According to r2SCAN+D3(BJ), InGaPBi (P3m1) has a heat of formation of -0.17 eV per atom. According to DFT (r2SCAN), BaCaSnO4 (Cmcm) has a heat of formation of -2.55 eV per atom. At the PET-OMAD-S (machine-learned potential) level, Y2ZrAs3 (I4/mmm) shows a heat of formation of -1.44 eV per atom. According to rev-vdW-DF2, YOsGe3 (I4mm) has a heat of formation of -0.32 eV per atom. According to DFT (r2SCAN), PtAl4Si (P4/mmm) has a heat of formation of -0.51 eV per atom. According to DFT (LDA), ordered CdS0.75Se0.25 (I4/mmm) (remark: doubtful: it includes the strain energy of another functional's geometry) has a heat of formation of -0.54 eV per atom. At the DFT (LDA) level, ScZn5 (F-43m) shows a heat of formation of -0.13 eV per atom. As measured, Li2O (anti-fluorite, Fm-3m) has a formation enthalpy of -142.6 kcal/mol (298 K). According to RPA@r2SCAN, anticotunnite Li2O (remark: doubtful: it includes the strain energy of another functional's geometry) has a heat of formation of -1.96 eV per atom.